r2SCAN on HSE06 geometries predicts that a vacancy of Ge in rutile GeO2 (P42/mnm) (charge 0, spin 1, about Cs symmetry, nucleus: O with 2 Ge at 1.73 to 1.77 Å, 2.49 Å from the atom with the most spin) (remark: a lower, rearranged state exists; the state is in doubt; the ground state is unsure) has a ¹⁷O quadrupole coupling constant of -8.23 MHz and a N↑ − N↓ in the atom's Voronoi cell of 0.028 electrons. r2SCAN predicts that an O vacancy holding one H in amorphous In-Zn oxide (In:Zn = 2:1) (charge -1, H coordinated by Zn at 1.74 Å and In at 1.90 Å, nearest-neighbour O of H at 2.46 Å) (remark: a learned potential made the glass; this method's wavenumbers just missed their lab check) has a highest harmonic wavenumber of H of 1350 cm⁻¹ and a Bader charge on H of -0.44 e. r2SCAN gives an H atom (neighbours Zn at 1.75 Å (which has 3 O), In at 1.90 Å (4 O); nearest O at 2.97 and 2.99 Å) at an O vacancy holding one H (charge +1; as H on metal; the missing O was bonded to 2 In and 2 Zn; nearest metals Zn at 1.9 Å, In at 2.1 Å, In at 2.5 Å, Zn at 3.0 Å and Ga at 3.4 Å) in amorphous In-Ga-Zn-O (In:Ga:Zn = 1:1:2) (remark: such values missed their lab check, which had only other elements; a learned potential made the glass) a NQCC C_Q for ²H of 0.046 MHz and a quadrupolar asymmetry parameter ηQ of 0.55. r2SCAN gives an O atom (bonded to 4 Zn at 1.89 to 2.04 Å) in amorphous indium zinc oxide with an atomic In:Zn ratio of 1:1 (undefected host, quenched structure no. 4) (remark: such values missed their lab check; a learned potential made the glass) a C_Q(¹⁷O) of -2.55 MHz and a quadrupolar asymmetry parameter ηQ of 0.73. rev-vdW-DF2 gives AbA-BcB-CaC-AbA stacked 4-layer WSe₂ (registry given bottom first, anions in caps, symmetric dual-gate FET doping, electronic T = 300 K, frozen ions) (remark: not checked against measurements) a fraction of the 2DHG in layer 3 from the bottom at sheet density ps = 1×10¹³ cm⁻² of 0.45, a fraction of the 2DHG in layer 4 from the bottom at sheet density ps = 1×10¹³ cm⁻² of 0.22, a fraction of the 2DHG in layer 1 from the bottom at sheet density ps = 0.3×10¹³ cm⁻² of 0.04, a fraction of the 2DHG in layer 2 from the bottom at sheet density ps = 0.3×10¹³ cm⁻² of 0.26, a fraction of the 2DHG in layer 3 from the bottom at sheet density ps = 0.3×10¹³ cm⁻² of 0.49 and a fraction of the 2DHG in layer 4 from the bottom at sheet density ps = 0.3×10¹³ cm⁻² of 0.21. rev-vdW-DF2 predicts that SO₂ adsorbed on the clean Ru(0001) surface (molecular adsorption, coverage 0.99 nm⁻²) has a shortest interfacial S-Ru bond, adsorbate S to substrate Ru of 2.36 angstrom. B2GP-PLYP-D3(BJ)//ωB97X-D3(BJ) predicts that the gas-phase dissociative electron attachment e⁻ + GaMe2(OCH2CF3) → GaMe(OCH2CF3)⁻ + CH3 (remark: not checked against measurements) has a thermochemical reaction threshold ΔE(0 K) of 1.39 eV. r2SCAN + a Boltzmann size-effect model predicts that 6R-CaSi₂ ((0001) single crystal, transport along [112̄0], fully diffuse surface scattering (p = 0)) (remark: not checked against measurements; its bulk resistivity comes from a calculation that missed its lab check) has a thin-film resistivity at 295 K and 5 nm thickness of 42.8 μΩ cm, a thin-film resistivity at 295 K and 10 nm thickness of 35.9 μΩ cm and a thin-film resistivity at 295 K and 20 nm thickness of 31.9 μΩ cm. rev-vdW-DF2//r2SCAN+rVV10 gives H₂S adsorbed on the hydroxylated monoclinic ZrO₂ (1̄11) surface (4.5 bridging OH/nm²) (coverage 0.75 per nm², reacted: split into SH (on Zr) and H (on O), 1 S-H bond opened) (remark: not checked against measurements; other products may be lower) a reactive adsorption energy relative to the gas-phase molecule (negative = exothermic) of -1.04 eV. transition-state theory on rev-vdW-DF2//r2SCAN+rVV10 gives the reaction SiH(NMe2)3 → SiH(NMe2)2* + NMe2* (SiH(NMe2)3 = tris(dimethylamino)silane) on bare W(110) (1.13 nm² cell, gas at 10 Pa) (remark: this method missed its lab check on sticking probabilities; with estimated vibrations) a log10 of the net rate per site in s⁻¹ at 150 °C, for this reaction in the absence of competing ones of 4.3, a log10 of the net rate per site in s⁻¹ at 250 °C, for this reaction in the absence of competing ones of 4.3, a log10 of the net rate per site in s⁻¹ at 350 °C, for this reaction in the absence of competing ones of 4.2 and a log10 of the net rate per site in s⁻¹ at 450 °C, for this reaction in the absence of competing ones of 3.5. optB88-vdW//rev-vdW-DF2 gives Al(CH₃)₃F* dissociation to Al(CH₃)₃* + F* at the (111) surface of molybdenum (remark: this method puts whole depositions too far uphill) a ΔrE for separately adsorbed species of -0.94 eV. PBE0-D3(BJ)//ωB97X-D3(BJ) gives gaseous i-C3F7I (name: heptafluoro-2-iodopropane) an IP_vert of 10.32 eV and an adiabatic ionization energy of 10.13 eV. r2SCAN gives a Zn atom (bonded to 4 O at 1.99 to 2.04 Å) in amorphous indium zinc oxide with an atomic In:Zn ratio of 1:2 (undefected host, quenched structure no. 1) (remark: such values missed their lab check; a learned potential made the glass) a QCC C_Q for Zn-67 of -17.0 MHz and a quadrupolar asymmetry parameter ηQ of 0.27. transition-state theory on CCSD(T)//PBE0-D3(BJ) gives the gas-phase reaction PEt3 + H2O → PEt2(OH) + C2H6 (remark: not checked against measurements; the barrier from the reactants' complex may be much higher) a log10 of the effective first-order rate constant in s⁻¹ for 100 Pa of coreactant at 200 °C of -32.2, a log10 of the effective first-order rate constant in s⁻¹ for 100 Pa of coreactant at 300 °C of -26.1 and a log10 of the effective first-order rate constant in s⁻¹ for 100 Pa of coreactant at 400 °C of -21.7. r2SCAN+rVV10 predicts that the etch step (*Ge)2(*SiH)SiH + HCl(g) → (*Ge)2SiHCl + *SiH2 (HCl breaking the Si-Si dimer bond; Ge in place of two of the site's Si neighbours) on Si(100)-(2×1) passivated with one H per dimer atom (two per dimer) (cell area 1.18 nm²) (remark: this method missed its lab check on barriers) has an E(TS) − E(adsorbed state) of 1.30 eV, a transition-state energy vs. reactants at infinite separation of 1.16 eV, an energy barrier for the back reaction of 2.13 eV and an overall energy barrier (largest energy rise from any state to any later state) of 1.30 eV. r2SCAN-D4/SMD//B3LYP-D4 with no outer waters gives the aqueous conversion of [Sr(C2H6O7P2)(H2O)5] (square antiprismatic, singlet, ligand bound by 1 alcohol OH and 2 phosphoryl O, protonated at coordinated alcohol O and phosphoryl O ×2) to [Sr(C2H6O7P2)(H2O)7] (capped square antiprismatic, singlet, ligand bound by 1 alcohol OH and 1 phosphoryl OH, protonated at coordinated alcohol O, coordinated phosphoryl O and phosphoryl O) (balanced by liquid water; ligand, in any protonation state: 1-hydroxyethane-1,1-diphosphonate) (remark: not checked against measurements) a standard Gibbs free energy change at 25 °C of 12.5 kJ/mol.